* LiVSi2O6 clinopyroxene in C2/c, #15, (110)-oriented surface, 12.5 Å thick film: rVV10 electron affinity (EA) 4.35 eV
* ZnSiCS in P3m1, #156: DFT-PBEsol largest normal-mode wavenumber at the simulation cell's Brillouin-zone center 699.1 cm^-1
* LaFeSi3 in I4mm, (100) surface, 6.2 Å film: DFT-r2SCAN average nearest-neighbor distance 2.437 Å, z_max − z_min of the slab's atomic positions 4.170 Å, minimum distance between any two atoms 2.220 Å
* Pd5PtGe3 in Amm2, #38: PET-OMat-S (machine-learned potential) mean atomic volume 15.6 Å^3/atom
* Ta4V4FeCo3 in P422, #89: DFT-HSE06 density of states within about 0.4 eV of the Fermi energy 0.697 states/eV per atom, energy relative to the composition-weighted average of TaVCo and TaVFe in their P4/nbm forms -0.384 meV per atom
* V2Se3 in C2/m, #12: r2SCAN+D3(BJ) a 13.00 Å, lattice parameter b 3.197 Å, unit-cell parameter c 11.35 Å, ρ_calc 5.811 g/cm^3, average nearest-neighbor distance 2.455 Å, conventional-cell β 124.8 °
* Zr2CoGa in P21/m, (010) surface, 7.5 Å film: DFT (LDA) work function φ 4.12 eV
* CdSnAsSb in Cc, #9: SG4 formation enthalpy 0.00 eV atom⁻¹
* CaScSe2 in P4/mmm, #123: MACE-MPA-0 (machine-learned potential) mean atomic volume 23.2 Å^3/atom
* Mn4Al13Si4 in I-4m2, #119, Fe incorporated on the Mn sublattice, on 1 of 8 sublattice sites: DFT-PBEsol substitutional energy 0.03 eV
* TaSn2S4Se2 in C2/m, #12, neutral antisite Ta on the Sn sublattice, relative to the pure elements, supercell of 27 atoms: vdW-DF (remark: doubtful: it includes the strain energy of another functional's geometry) defect formation energy -2.23 eV
* CdHgZn3Te5 in R3m, (11-20) surface, 8.8 Å film: DFT-HSE06 calculated bandgap 2.10 eV
* Cu6Zn in R-3, #148, (11-20)-oriented surface, 10.1 Å thick film: BEEF-vdW (remark: doubtful: it includes the strain energy of another functional's geometry) surface energy 1.43 J/m^2
* BeZnS2 in Cm, #8, (11-20)-oriented surface, 7.2 Å thick film: DFT-HSE06 ionisation energy 6.97 eV
* Li5AlS4 in P21/m, #11, Mg incorporated on the Al sublattice, on 1 of 4 sublattice sites: PET-OMat-S+D3(BJ) (machine-learned potential) substitutional energy 0.63 eV
* wurtzite cadmium telluride, Ga incorporated on the Cd sublattice, on 1 of 18 sublattice sites: PET-OMat-S (machine-learned potential) substitutional energy 0.61 eV